According to r2SCAN+rVV10, a substrate-free HfO₂ film 5 cation layers thick, cut parallel to the (1̄11) plane of the monoclinic P21/c crystal (4 × (O → 2 F) per face per cell, cell area 44 Å²) (remark: not checked against measurements) has a surface formation energy (mean of both faces, relative to the crystal and free HF and H2O at 0 K) of -1.02 J/m2, a total energy referenced to the monoclinic (P21/c) bulk crystal and isolated HF and H₂O at T = 0 K of -278.4 meV per cation, a total-energy change per oxygen atom of the bare film replaced by 2 F, with uptake of HF and release of H₂O (exothermic if negative) of -1.719 eV, a vacuum-level difference ΔE_vac between the two sides (absolute value) of 0.00 eV and an ionisation energy change ΔIE from the bare film (bulk band-edge reference, two-face average) of 2.69 eV.
According to r2SCAN+rVV10//rev-vdW-DF2, the (100) surface of CuAl (C2/m) (outer planes as cut: Cu/Cu/Al/Al at depths of 0.0/0.2/1.0/1.3 Å, axes: 12.1 × 4.1 × 6.9 Å) (remark: not checked against measurements) has a surface formation energy (at mid-range chemical potentials) of 2.37 J/m2.
According to optB88-vdW//rev-vdW-DF2, a (0 1 1) slab of Rh₂Si (Pnma) (outer planes as cut: Rh2/Rh2/Rh2/Si2 at depths of 0.0/0.4/1.3/1.4 Å, axes: 5.5 × 3.9 × 7.4 Å) (remark: not checked against measurements) has a surface formation energy (at mid-range chemical potentials) of 2.62 J/m2.
According to one-shot HSE06 on r2SCAN+rVV10 orbitals and geometries, an unsupported (011) nanosheet comprising 8 cationic layers of orthorhombic Pca21-Hf₀.₅Zr₀.₅O₂ (polarized along c, alternating planes of hafnium and zirconium, ion pairs added at 1 per 37 Å², F⁻ on the positive face and H⁺ on the negative face) (remark: not checked against measurements) has a surface formation energy (mean of both faces, relative to the crystal and free HF at 0 K) of 0.95 J/m2, an energy measured from the monoclinic (P21/c) bulk and a reservoir of free HF at 0 K of 345.2 meV per cation and an E_rel of the parent crystal (reference: bulk monoclinic P21/c) of 66.1 meV per cation.